Calculated properties

* LaB3C3 (Pm-3n): HSE computed band-gap energy 1.27 eV
* LiCu2PS4 (Pc, #7): HSE computed band-gap energy 2.69 eV
* Hf5Zn3 (P6_3/mcm, #193): r²SCAN computed band-gap energy 0.00 eV
* elpasolite K2NaAlH6: GW (G0W0@r2SCAN) computed band-gap energy 5.19 eV